monoclinic TiTlSn in P21/m | DFT (PBEsol) | D(E) averaged from about 0.4 eV below to about 0.4 eV above EF 0.603 states/eV per atom
cubic Ba2RuFeO6 in Fm-3m, sulfur atom occupying an oxygen lattice site (S_O), 1 out of 24 | DFT-LDA (remark: not the ground state; doubtful) | D(E) averaged from about 0.4 eV below to about 0.4 eV above EF 0.566 states/eV per atom | electron spin polarization in an energy window around EF 28.65 % | largest local spin magnetic moment μ_spin 3.545 μ_B
HfZr2Ta3N6 in P3m1, Na substituting for Ta (site 1 of 3), 1 in 12 | DFT (PBEsol) | D(E) averaged from about 0.4 eV below to about 0.4 eV above EF 0.274 states/eV per atom
La3GeN in C2/m, neutral La vacancy (13-fold site), 30-atom cell | hybrid DFT (HSE06) | D(E) averaged from about 0.4 eV below to about 0.4 eV above EF 0.490 states/eV per atom
tetragonal YbNi4P2 in P42/mnm | r²SCAN-L | D(E) averaged from about 0.4 eV below to about 0.4 eV above EF 0.701 states/eV per atom
trigonal TiPdTe4 in P-3m1, neutral tellurium-on-palladium antisite (Te_Pd), 24 atoms per supercell | DFT-LDA | D(E) averaged from about 0.4 eV below to about 0.4 eV above EF 0.623 states/eV per atom
monoclinic Mo3Al8 in C2/m, antimony atom occupying a molybdenum lattice site (Sb_Mo) (11-fold site), 1 out of 9 | DFT (r2SCAN) | D(E) averaged from about 0.4 eV below to about 0.4 eV above EF 0.277 states/eV per atom
orthorhombic La4Ti2Zn2BiAs3O4 in Fmm2 | r²SCAN+D3(BJ) | D(E) averaged from about 0.4 eV below to about 0.4 eV above EF 0.494 states/eV per atom
orthorhombic Ta2WSn in Ama2 | DFT (r2SCAN) | D(E) averaged from about 0.4 eV below to about 0.4 eV above EF 0.448 states/eV per atom | ΔH_mix relative to W3Sn (Pm-3n) and Ta3Sn (Pm-3n) -83.24 meV/atom
NbIn in I4/mmm | MS0 | D(E) averaged from about 0.4 eV below to about 0.4 eV above EF 0.604 states/eV per atom
LaCuPdSb2 in P4/nmm, neutral B interstitial, 40-atom cell | DFT (PBEsol) | D(E) averaged from about 0.4 eV below to about 0.4 eV above EF 0.360 states/eV per atom
hexagonal pentatitanium trisilicide, lead atom occupying a titanium lattice site (Pb_Ti) (8-fold site), 1 out of 30 | r²SCAN+SOC | D(E) averaged from about 0.4 eV below to about 0.4 eV above EF 0.675 states/eV per atom
orthorhombic HfTa2Co4Ge2Si2 in Immm | r²SCAN+rVV10 | D(E) averaged from about 0.4 eV below to about 0.4 eV above EF 0.487 states/eV per atom
L12 Fe3Pt in Pm-3m, Ag substituting for Fe, 1 in 24 | DFT (PBEsol) | D(E) averaged from about 0.4 eV below to about 0.4 eV above EF 1.205 states/eV per atom | electron spin polarization in an energy window around EF -27.87 % | largest local spin magnetic moment μ_spin 2.713 μ_B
TiSi2-type titanium digermanide | DFT (r2SCAN) | D(E) averaged from about 0.4 eV below to about 0.4 eV above EF 0.349 states/eV per atom
trigonal ScZrSnC in P-3m1 | DFT-LDA | D(E) averaged from about 0.4 eV below to about 0.4 eV above EF 0.387 states/eV per atom
TiNi5Cu2 in I4/mmm | hybrid DFT (HSE06) | D(E) averaged from about 0.4 eV below to about 0.4 eV above EF 0.365 states/eV per atom
La2BiO2 in I4/mmm, Se substituting for O, 1 in 10 | AM05 | D(E) averaged from about 0.4 eV below to about 0.4 eV above EF 0.200 states/eV per atom
monoclinic BaIn3Bi2 in C2/m | DFT (r2SCAN) | D(E) averaged from about 0.4 eV below to about 0.4 eV above EF 0.370 states/eV per atom
Nb3ReSe8, neutral selenium monovacancy (V_Se) (site 2 of 4) in a sheet, 36 atoms per supercell | DFT (r2SCAN) | D(E) averaged from about 0.4 eV below to about 0.4 eV above EF 0.424 states/eV per atom | total spin moment per cell 0.001 μ_B
Sn3Se4, Ga substituting for Sn (site 1 of 2) in a sheet, 1 in 12 | DFT (PBEsol) | D(E) averaged from about 0.4 eV below to about 0.4 eV above EF 0.383 states/eV per atom
Ta2W2MoSi10 in Fmm2, neutral Mo-on-Ta antisite (site 1 of 2), 45-atom cell | DFT (PBEsol) | D(E) averaged from about 0.4 eV below to about 0.4 eV above EF 0.229 states/eV per atom
Au2Cu3InSn6 in R-3, neutral Au-on-Cu antisite (next to 1 Au, 1 In and 6 Sn), 24-atom cell | r²SCAN+SOC | D(E) averaged from about 0.4 eV below to about 0.4 eV above EF 0.361 states/eV per atom
monoclinic AgBi2F8 in C2/m, neutral bismuth monovacancy (V_Bi), 33 atoms per supercell | DFT (PBEsol) (remark: doubtful: the average over energy may be far from the value at the Fermi level itself, and can even change the other way) | D(E) averaged from about 0.4 eV below to about 0.4 eV above EF 0.183 states/eV per atom
Pd14ZnAs in Amm2, Ag substituting for Pd (site 1 of 7), 1 in 28 | optB86b-vdW | D(E) averaged from about 0.4 eV below to about 0.4 eV above EF 1.083 states/eV per atom
tetragonal NiAu3 in I4/mmm | DFT (PBEsol) | D(E) averaged from about 0.4 eV below to about 0.4 eV above EF 0.735 states/eV per atom
monoclinic SnSi6CGe6 in Cm, phosphorus atom occupying a germanium lattice site (P_Ge) (site 6 of 6), 1 out of 18 | DFT (PBEsol) | D(E) averaged from about 0.4 eV below to about 0.4 eV above EF 0.080 states/eV per atom
Mg3Cu8Zn in Cm, Li substituting for Cu (site 3 of 4), 1 in 24 | DFT (r2SCAN) | D(E) averaged from about 0.4 eV below to about 0.4 eV above EF 0.360 states/eV per atom
rhombohedral IrCoNi2Al4 in R-3m | hybrid DFT (HSE06) | D(E) averaged from about 0.4 eV below to about 0.4 eV above EF 0.179 states/eV per atom | electron spin polarization in an energy window around EF 37.59 % | largest local spin magnetic moment μ_spin 1.573 μ_B
Nb5Si3 in P63/mcm | r²SCAN+SOC | D(E) averaged from about 0.4 eV below to about 0.4 eV above EF 0.649 states/eV per atom
hexagonal barium ruthenium trioxide (BaRuO3) in P63mc, iron atom occupying a ruthenium lattice site (Fe_Ru), 25% Fe doping | DFT (PBEsol) (remark: doubtful: the cells may be in different spin or electronic states, so their differences needn't come from the stated change) | D(E) averaged from about 0.4 eV below to about 0.4 eV above EF 0.509 states/eV per atom
orthorhombic In5Ga2Sb7 in F222, cadmium atom occupying an indium lattice site (Cd_In) (site 2 of 3), 20% Cd doping | DFT-LDA | D(E) averaged from about 0.4 eV below to about 0.4 eV above EF 0.428 states/eV per atom